Calculated properties

| Compound | System | Method | Vertical position of Mo above the clean surface's outermost atoms [Å] | Distance of Mo from the ideal lattice position [Å] | r(Mo–nearest Ti) [Å] | r(Mo–nearest Si) [Å] | Bader charge on Mo [e] | Maximal displacement magnitude among host atoms [Å] |
|---|---|---|---|---|---|---|---|---|
| Mo-substituted TiSi(210) (one Si replaced in the terminating Si/Ti plane) | axes b < c < a | rev-vdW-DF2 | 0.29 | 0.29 | 2.43 | 2.53 | -0.88 | 0.19 |